First-principles data

We ran r2SCAN+rVV10 on a Cu(111) coating on Sc$_2$O$_3$(110) (bixbyite structure) and found that its equilibrium interfacial distance d$_0$ is 2.03 angstrom.